Computed values

According to r2SCAN+rVV10, the (0001) surface of Rh5CuIn6 in P-3m1 has a surface energy of 1.2 J/m2.
At the GGA-PBEsol level, the (01-16) face of actinium oxide Ac3O4 in P-3m1 shows a surface energy of 0.7 J/m2.
According to r²SCAN, the (31-1) face of TaHfRhMg2O8 in C2 (remark: may be polar) has a surface energy of 1.2 J/m2.
At the r2SCAN+rVV10 level, the (021) face of Ag2BaSiSe3S in Cm shows a surface energy of 0.5 J/m2.
According to r²SCAN, the (11-20) face of LiIrPt3Zn3 intermetallic in R-3m has a surface energy of 1.7 J/m2.
At the r²SCAN level, the (100) face of scandium vanadium carbide Sc6V21C26 in Fm-3m shows a surface energy of 1.2 J/m2.
According to r²SCAN, the (20-21) face of Bi3Au5ReSb3As6 in P-3 has a surface energy of 0.5 J/m2.
At the r2SCAN+rVV10 level, the (102) face of Ga2GeTe in I-42d shows a surface energy of 0.8 J/m2.
According to r²SCAN, the (013) face of Ta2TlKTe2O12 in Imm2 (remark: may be polar) has a surface energy of 1.1 J/m2.
According to r²SCAN, the (111) face of TiTaIr2 intermetallic in P4/mmm has a surface energy of 2.0 J/m2.
According to r²SCAN, the (10-12) face of lithium strontium phosphide LiSrP in P6_3/mmc has a surface energy of 0.8 J/m2.
According to r²SCAN, the (10-10) face of MoTeO6 in R-3 has a surface energy of 0.8 J/m2.
According to r2SCAN+rVV10, the (110) face of (NH4)2C4O4 in C2/m has a surface energy of 0.3 J/m2.
According to r²SCAN, the (01-18) face of La2SrO3S in R3m has a surface energy of 0.8 J/m2.
At the r²SCAN level, the (100) face of strontium zirconium oxide Sr2Zr3O8 in C2/m shows a surface energy of 0.8 J/m2.
According to r2SCAN+rVV10, the (100) face of ordered MgSe0.75S0.25 in Pm-3m has a surface energy of 0.5 J/m2.
At the r²SCAN level, the (101) surface of MnAg3Au2 in C2/m shows a surface energy of 1.1 J/m2.
At the r2SCAN+rVV10 level, the (0001) face of cesium lanthanum yttrium telluride CsLa2Y2Te5 in P6_3/mmc shows a surface energy of 0.5 J/m2.
According to r²SCAN, the (210) surface of Hf3Zr3O10Se2 in Pc has a surface energy of 1.3 J/m2.
According to r²SCAN, the (21-30) surface of PaTc3B2 in P6/mmm has a surface energy of 2.2 J/m2.
According to r²SCAN, the (11-23) face of ScTaFe4 intermetallic in P-6m2 has a surface energy of 2.6 J/m2.
At the r2SCAN+rVV10 level, the (310) face of Al3SbP2 in Cmc2_1 shows a surface energy of 0.9 J/m2.
According to r²SCAN, the (110) surface of HfTaN3 in Pnma has a surface energy of 0.8 J/m2.
At the r²SCAN level, the (010) surface of ZrSi2 in Cmcm shows a surface energy of 1.8 J/m2.
According to r²SCAN, the (011) face of SrCaCu2Al intermetallic in Imm2 has a surface energy of 0.7 J/m2.
At the r²SCAN level, the (0001) face of Sr4O3F2 in R-3m shows a surface energy of 0.3 J/m2.
At the GGA-PBEsol level, the (101) face of thallium vanadium molybdenum oxide TlVMoO6 in P-1 shows a surface energy of 0.2 J/m2.
At the GGA-PBEsol level, the (331) face of PdSn2 intermetallic in Fm-3m shows a surface energy of 0.7 J/m2.
At the r²SCAN level, the (111) face of zinc aluminum chromium oxide ZnAlCrO4 in P4_122 shows a surface energy of 2.1 J/m2.
According to r²SCAN, the (130) face of thorium uranium carbide ThU3C4 in Cmmm has a surface energy of 1.6 J/m2.
According to r2SCAN+rVV10, the (001) face of CsLi3Ba3Pt3 intermetallic in P4/nmm has a surface energy of 0.1 J/m2.
At the r²SCAN level, the (010) face of V3Cr2Sc3Co4O16 in P2_1 shows a surface energy of 1.3 J/m2.